monoclinic lithium nickel oxide (LiNiO2) (P21/c, monoclinic) | r2SCAN+U | maximum local moment m_max 1.12 μ_B | μ_0M_s 0.35 T | ferromagnetic stabilization energy relative to the lowest competing magnetic order 10 meV per magnetic atom